DFT results

gas-phase reaction Al(CH2CHCH2)I2 → Al(CH2CHCH)I + HI by CCSD(T)//PBE0-D3(BJ) (remark: not checked against measurements) -> molar reaction enthalpy at 298 K 228.2 kJ/mol
amorphous Al2O3 with 7.2 F per nm², reaction Al* + 3 F* + 3 CH4(g) → Al vacancy + Al(CH3)3(g) + 3 HF(g) at a top Al atom (originally bonded to 2 O and 2 F), 1.11 nm² cell by HSE06-D3(BJ)//r2SCAN+rVV10 (remark: r2SCAN+rVV10 missed its lab check on which materials etch; one patch of a glass that a learned potential made; the surface is metastable, as it has a lower form) -> overall energy of reaction per atom etched 8.79 eV
tetragonal YZn<sub>12</sub> (I4/mmm), r2SCAN structure by LAK + Boltzmann transport with a constant relaxation time (remark: the same calculation in r2SCAN missed its lab check on Hall coefficients for a constant mean free path; the mean Hall coefficient's sign depends on the scattering that is assumed) -> weak-field ordinary Hall coefficient at 295 K with the magnetic field along the a axis -2.48 ×10⁻¹⁰ m³/C, ordinary weak-field Hall coefficient at 295 K with the field along the c axis (negative for electron-like carriers) 0.742 ×10⁻¹⁰ m³/C, ordinary R<sub>H</sub> at 295 K (low-field limit, directional average, negative if electron-like) -1.41 ×10⁻¹⁰ m³/C
a stack of pseudomorphic Al0.25Ga0.75N on GaN(0001), interface 2, the N face, (000-1), of GaN against Al0.25Ga0.75N by r2SCAN meta-GGA (remark: the alloy is an ordered stand-in; the same calculation in HSE06 missed its lab check) -> valence band offset (VBM of GaN less that of Al0.25Ga0.75N) 0.21 eV
clean W(110), Si2Cl6 adsorbed on a full inhibitor layer of aniline (bound by aniline → C6H6N* + ½ H2; 2.0 per nm²), less one molecule per cell,, 1.48 nm² cell by r2SCAN+rVV10 (remark: a better pose may have been missed) -> shortest distance from the molecule's Cl to the surface's W 3.34 Å, z(Si, precursor) − z(top heavy atom, undisturbed layer) 2.1 Å, q<sub>Bader</sub> of the adsorbed molecule -0.14 e
formation of the Bi(NH<sub>2</sub>)⁻ product ion from gas-phase Bi(NH<sub>2</sub>)<sub>2</sub>⁻ by NH<sub>2</sub> loss by ωB97M-V//ωB97X-D3(BJ) (remark: not checked against measurements) -> reaction energy for dissociation at 0 K 2.11 eV
the first intermediate in the aqueous cleavage of the Si-N bond of Si(NHSiH3)2(OH)-NHSiH3 (a cluster model of silicon nitride) by water (helped by NH4⁺), 3 further explicit waters, etchant at 1 mol/L, associative path; at this point: adduct by ωB97M-V/SMD//B3LYP-D4 -> Si-N WBO (bond to leaving group) 0.76, IAO partial charge of the central Si 1.75 e, IAO charge on the leaving N -1.17 e
ZnF<sub>2</sub>(110) with one added ZnF<sub>2</sub> unit, reaction Zn(hfac)* + F* + Hhfac(g) → Zn(hfac)2* + HF(g) at the added Zn atom (originally bonded to 5 F), 1.65 nm² cell by r2SCAN+rVV10 (remark: not checked against measurements) -> reaction energy of the ligand's uptake -0.57 eV
gaseous Sr(allyl)2, name: bis(allyl)strontium by ωB97M-V without VV10//ωB97X-D3(BJ) (remark: not checked against measurements) -> orientationally averaged static electronic polarizability 17.5 Å^3
H-terminated Si(111) (initially one H per surface Si) with 5.2 H atoms per nm² replaced by Br, recoil ejection of SiBr from the surface, kick along the outward normal to the group SiBr as a whole, which has 3 Si-Si bonds to the surface and whose Si lies 2.23 Å below the highest atom, 1.15 nm² cell at 0 K by r2SCAN meta-GGA -> mean length of its Si-Si bonds to the surface (before the kick) 2.35 Å, Si-Br bond length within the group (before the kick) 2.24 Å, pre-recoil total Bader charge of the fragment -0.10 e
CH<sub>3</sub>(ads) on CH-precovered Rh(111) with a CH areal density of 4.0 × 10^14 cm⁻², 1.01 nm² cell by r2SCAN+rVV10//rev-vdW-DF2 (remark: the same calculation in rev-vdW-DF2 missed its lab check on clean surfaces; the slab's lower magnetic state isn't used) -> E<sub>ad</sub> (negative = bound) -1.96 eV, change in E<sub>ads</sub> with respect to the pristine surface (positive = less strongly bound) 0.17 eV
m-zirconia, C-for-O substitution (C<sub>O</sub>), charge -1, spin 1/2, on the O site with 4 Zr at a mean 2.21 Å, about C1 symmetry, nucleus: O with 4 Zr at 2.14 to 2.28 Å, 2.68 Å from the atom with the most spin by r2SCAN on HSE06 geometries (remark: this charge is never the stable one) -> quadrupolar coupling constant χ of oxygen-17 -0.79 MHz, N↑ − N↓ in the atom's Voronoi cell 0.025 electrons